First-principles data

## cyclo[C(CH(CH$_2$)(CH$_3$))CHCC(CH$_3$)(O)CHCH]* → cyclo[C(CH(CH$_2$)$_2$)CHCC(CH$_3$)(O)CHCH]* + H* on Ru(10$\bar{1}$5)
harmonic transition-state theory on RPBE//rev-vdW-DF2 results
log10 of the forward rate constant in s⁻¹ (200 °C): 1.6
log10 of the forward rate constant in s⁻¹ (300 °C): 3.5
log10 of the forward rate constant in s⁻¹ (400 °C): 4.8
log10 of the backward rate constant in s⁻¹ (300 °C, per site at unit coverages): 6.2

## elementary step CNH* + * → NH* + C* on Cu(111)
harmonic transition-state theory on r2SCAN+rVV10//rev-vdW-DF2 results
remark: the same calculation in rev-vdW-DF2 missed its lab check on barriers
log10 of the forward rate constant in s⁻¹ (200 °C): -15.1
log10 of the forward rate constant in s⁻¹ (300 °C): -10.5
log10 of the forward rate constant in s⁻¹ (400 °C): -7.3
log10 of the backward rate constant in s⁻¹ (300 °C, per site at unit coverages): 5.8

## the reaction BH2Cl* → BHCl* + H* on Rh(111)
harmonic transition-state theory on RPBE//rev-vdW-DF2 results
remark: no saddle was found on the path; further bonds break past the saddle
log10 of the forward rate constant in s⁻¹ (200 °C): 10.4
log10 of the forward rate constant in s⁻¹ (300 °C): 11.0
log10 of the forward rate constant in s⁻¹ (400 °C): 11.4
log10 of the reaction probability per collision from the gas (300 °C): 0.0

## *CHCNH$_2$ → *CCNH$_2$ + *H over Co(0001)
harmonic transition-state theory on rev-vdW-DF2 results
remark: this method missed its lab check on barriers
log10 of the forward rate constant in s⁻¹ (200 °C): 5.2
log10 of the forward rate constant in s⁻¹ (300 °C): 6.7
log10 of the forward rate constant in s⁻¹ (400 °C): 7.8
log10 of the backward rate constant in s⁻¹ (300 °C, per site at unit coverages): 7.8
log10 of the reaction probability per collision from the gas (300 °C): 0.0

## dissociation of adsorbed CH$_3$C(O)CHC(CH$_2$)O to adsorbed CH$_3$C(O)CHCCH$_2$ and O on Sc/Si-terminated ScSi(010) (unit cell with c < a < b)
harmonic transition-state theory on rev-vdW-DF2 results
remark: this method missed its lab check on barriers; the program warned about an electronic state
log10 of the forward rate constant in s⁻¹ (200 °C): 0.2
log10 of the forward rate constant in s⁻¹ (300 °C): 2.4
log10 of the forward rate constant in s⁻¹ (400 °C): 3.9
log10 of the backward rate constant in s⁻¹ (300 °C, per site at unit coverages): 0.8

## CHCHCHCHCHCHCCH(a) → CHCHCHCHCCH(a) + C$_2$H$_2$(a), θ-CuAl$_2$(001), Al termination
harmonic transition-state theory on rev-vdW-DF2 results
remark: this method missed its lab check on barriers; the surface itself rearranges
log10 of the forward rate constant in s⁻¹ (200 °C): -3.1
log10 of the forward rate constant in s⁻¹ (300 °C): -0.1
log10 of the forward rate constant in s⁻¹ (400 °C): 2.0
log10 of the backward rate constant in s⁻¹ (300 °C, per site at unit coverages): -0.1

## Ti(HCl)(NH)* fragmentation step giving Ti(NH)* + HCl* on a TiN(100) slab with an N/Ti mixed termination
harmonic transition-state theory on RPBE//rev-vdW-DF2 results
remark: freeing the products takes more than this barrier; only an estimate, as no saddle converged; a reactant or product has no intact minimum; further bonds break past the saddle
log10 of the forward rate constant in s⁻¹ (200 °C): 9.5
log10 of the forward rate constant in s⁻¹ (300 °C): 10.1
log10 of the forward rate constant in s⁻¹ (400 °C): 10.6

## reaction Ru(acac)* → Ru* + acac* on Al-terminated RuAl(100), acac: acetylacetonate
harmonic transition-state theory on r2SCAN+rVV10//rev-vdW-DF2 results
remark: the same calculation in rev-vdW-DF2 missed its lab check on barriers; no saddle, and the path may rise further
log10 of the forward rate constant in s⁻¹ (200 °C): 5.7
log10 of the forward rate constant in s⁻¹ (300 °C): 7.0
log10 of the forward rate constant in s⁻¹ (400 °C): 7.8